formula  symmetry  case  method  remark  surface energy [J/m^2]
Ag4Lu (110) surface  I4/m, No. 87  9.4 Å film  vdW-DF  doubtful: it includes the strain energy of another functional's geometry  0.99
NbTiGe (001) surface  I4/mmm, No. 139  14.2 Å film  PET-OMAD-S (machine-learned potential)  -  1.37
WZn2MgN4 (100) surface  I-42m, No. 121  9.4 Å film  DFT (PBEsol)  -  2.23
RuNi3Al4  P4/mmm  (110) surface, 4.2 Å film  hybrid DFT (HSE06)  doubtful: it includes the strain energy of another functional's geometry  2.03
ZnCuPt2 (100) surface  I4/mmm, No. 139  5.9 Å film  PET-MAD-S 1.6 (machine-learned potential)  -  1.90
Al2PdPt2Zr3Mg (110) surface  Amm2, No. 38  5.2 Å film  DFT (r2SCAN)  -  1.86
IrRuBaAs2 (100) surface  I-4m2, No. 119  6.1 Å film  hybrid DFT (HSE06)  doubtful: it includes the strain energy of another functional's geometry  1.30
AlPtCoMn (110) surface  F-43m, No. 216  8.4 Å film  DFT (LDA)  doubtful: it includes the strain energy of another functional's geometry  2.49
InPd2Sr (10-10) surface  P6_3/mmc, No. 194  7.9 Å film  HISS  doubtful: it includes the strain energy of another functional's geometry  1.06
MoWNbTa (110) surface  P4mm, No. 99  9.0 Å film  r²SCAN+SOC  doubtful: it includes the strain energy of another functional's geometry  2.89
B5P2AsSb2  Imm2  (010) surface, 3.4 Å film  PET-OMAD-S+D3(BJ) (machine-learned potential)  -  1.28
FeLaCN (100) surface  P4/nmm, No. 129  9.0 Å film  DFT (r2SCAN)  -  1.82
WVGeSi3 (110) surface  P4mm, No. 99  11.3 Å film  DFT (PBEsol)  -  2.33
Ru3V (10-10) surface  P6_3/mmc, No. 194  9.3 Å film  PET-MAD-S 1.6 (machine-learned potential)  -  2.67
SrCaZnP2  Cmc21  (010) surface, 8.0 Å film  rev-vdW-DF2  doubtful: it includes the strain energy of another functional's geometry  0.96
Mg3Y3Au2Cu  P-62m  (10-10) surface, 19.6 Å film  DFT (r2SCAN)  -  1.32